Calculated properties

MoV (Cmmm, orthorhombic) was studied in r2SCAN, where its field gradient Vzz (V) equals -0.52 ×10²¹ V/m², its field gradient's asymmetry (V) equals 0.27, its quadrupole coupling size (V) equals 0.654 MHz, its highest NQR line (V) equals 0.139 MHz, its field gradient Vzz (Mo) equals -2.66 ×10²¹ V/m² and its field gradient's asymmetry (Mo) equals 1.
InMgY (P6_3/mmc, hexagonal) was studied in r2SCAN, where its field gradient Vzz (In) equals 6.61 ×10²¹ V/m², its field gradient's asymmetry (In) equals 0.00, its quadrupole coupling size (In) equals 123 MHz and its highest NQR line (In) equals 20.6 MHz.
Within r2SCAN, CsAcF4 (P4/mmm) is found to have a field gradient Vzz (F) of 1.81 ×10²¹ V/m² and a field gradient's asymmetry (F) of 0.88.
La3O6Ti (Cmc2_1, orthorhombic) was studied in r2SCAN+U, where its field gradient Vzz (Ti) equals -4.89 ×10²¹ V/m², its field gradient's asymmetry (Ti) equals 0.73, its quadrupole coupling size (Ti) equals 29.2 MHz and its highest NQR line (Ti) equals 5.90 MHz.